* Ni21Al2B6 in Fm-3m, No. 225: r2SCAN 3d orbital population per Ni atom (occupied states) 8.8, occupied Ni 3d band centre relative to EF -2.19 eV, 3p orbital population per Al atom (occupied states) 2.5, occupied Al 3p band centre relative to EF -3.98 eV, 2p orbital population per B atom (occupied states) 2.8, occupied B 2p band centre relative to EF -4.82 eV
* Y3Ag3SbS8 in R-3m, No. 166: r2SCAN 4d orbital population per Ag atom (occupied states) 9.9, occupied Ag 4d band centre relative to EF -3.17 eV, 4d orbital population per Y atom (occupied states) 1.7, 5s orbital population per Sb atom (occupied states) 1.7, occupied Sb 5s band centre relative to EF -9.23 eV, 5p orbital population per Sb atom (occupied states) 2.3
* Tl2CuCdCl6 in I4/m, No. 87: r²SCAN+U+rVV10 6s orbital population per Tl atom (occupied states) 2.0, occupied Tl 6s band centre relative to the VBM -2.65 eV, 6p orbital population per Tl atom (occupied states) 0.7, 3d orbital population per Cu atom (occupied states) 9.3, occupied Cu 3d band centre relative to the VBM -3.49 eV, 4d orbital population per Cd atom (occupied states) 10
* Mn8O13F3 in P1: r²SCAN+U 3d orbital population per Mn atom (occupied states) 4.8, occupied Mn 3d band centre relative to EF -4.52 eV, 2p orbital population per O atom (occupied states) 4.9, occupied O 2p band centre relative to EF -3.74 eV, 2p orbital population per F atom (occupied states) 5.6, occupied F 2p band centre relative to EF -5.84 eV
* Y4Ni3Pd in Pm, No. 6: r2SCAN 4d orbital population per Y atom (occupied states) 2.1, occupied Y 4d band centre relative to EF -2.03 eV, 3d orbital population per Ni atom (occupied states) 8.9, occupied Ni 3d band centre relative to EF -1.75 eV, 4d orbital population per Pd atom (occupied states) 9.3, occupied Pd 4d band centre relative to EF -3.70 eV
* GdAsTe in Pnma: r²SCAN+rVV10 5d orbital population per Gd atom (occupied states) 2.1, 4f orbital population per Gd atom (occupied states) 7.1, occupied Gd 4f band centre relative to the VBM -5.40 eV, 4s orbital population per As atom (occupied states) 1.7, occupied As 4s band centre relative to the VBM -10.70 eV, 4p orbital population per As atom (occupied states) 3.4
* Ca8InGa2 in C2/m, No. 12: r2SCAN 5s orbital population per In atom (occupied states) 1.6, occupied In 5s band centre relative to EF -5.37 eV, 5p orbital population per In atom (occupied states) 3.9, occupied In 5p band centre relative to EF -1.25 eV, 4s orbital population per Ga atom (occupied states) 1.6, occupied Ga 4s band centre relative to EF -5.89 eV
* La2PtIn in Cmcm, No. 63: r2SCAN 5s orbital population per In atom (occupied states) 1.3, occupied In 5s band centre relative to EF -5.31 eV, 5p orbital population per In atom (occupied states) 2.0, occupied In 5p band centre relative to EF -1.56 eV
* VFe11Si4 in R-3m, No. 166: r2SCAN 3d orbital population per V atom (occupied states) 4.0, occupied V 3d band centre relative to EF -2.66 eV, 3d orbital population per Fe atom (occupied states) 6.9, occupied Fe 3d band centre relative to EF -2.42 eV, 3p orbital population per Si atom (occupied states) 3.2, occupied Si 3p band centre relative to EF -4.72 eV
* Y3Ga4Si2 in C2/m: r2SCAN 4d orbital population per Y atom (occupied states) 2.2, occupied Y 4d band centre relative to EF -2.37 eV, 4s orbital population per Ga atom (occupied states) 0.9, occupied Ga 4s band centre relative to EF -7.99 eV, 4p orbital population per Ga atom (occupied states) 2.4, occupied Ga 4p band centre relative to EF -3.57 eV
* Ti6Sn2As in P-62m, No. 189: r2SCAN 4s orbital population per As atom (occupied states) 1.5, occupied As 4s band centre relative to EF -12.41 eV, 4p orbital population per As atom (occupied states) 3.8, occupied As 4p band centre relative to EF -4.53 eV
* Ba2Pd3CuGa4 in P-4m2, No. 115: r2SCAN 4s orbital population per Ga atom (occupied states) 1.4, occupied Ga 4s band centre relative to EF -6.14 eV, 4p orbital population per Ga atom (occupied states) 2.3, occupied Ga 4p band centre relative to EF -2.54 eV